C12H12CuN8 [P-1]
functional: r2SCAN+rVV10
calculated min. direct gap: 1.28 eV

platinic sulfate (Pt(SO$_4$)$_2$) [P2$_1$/c]
functional: HSE06
calculated min. direct gap: 0.94 eV

MnGaMoO$_6$ [P4$_2$nm]
functional: HSE06
calculated min. direct gap: 1.24 eV

C$_{13}$H$_{14}$FNO$_2$S$_2$Si [P-1]
functional: HSE06
calculated min. direct gap: 3.83 eV
calculated energy gap including spin-orbit interaction: 3.83 eV

PoCl3F [C2/m]
functional: HSE06
calculated min. direct gap: 3.96 eV
calculated energy gap including spin-orbit interaction: 3.24 eV
calculated smallest direct gap including spin–orbit coupling (SOC): 3.26 eV

Mn2GeI6 [P-31m]
functional: HSE06
calculated min. direct gap: 3.55 eV
calculated energy gap including spin-orbit interaction: 3.24 eV

Cu$_2$UO$_2$(AsO$_4$)$_2$ [C2/m]
functional: HSE06
calculated min. direct gap: 4.09 eV
calculated energy gap including spin-orbit interaction: 3.93 eV

antiperovskite Ca$_3$SbN
functional: GW (G0W0 from r2SCAN)
calculated min. direct gap: 1.49 eV
quasiparticle weight at the valence band maximum: 0.75
QP renormalization factor Z$_{CBM}$: 0.78
calculated energy gap including spin-orbit interaction: 1.38 eV
calculated smallest direct gap including spin–orbit coupling (SOC): 1.38 eV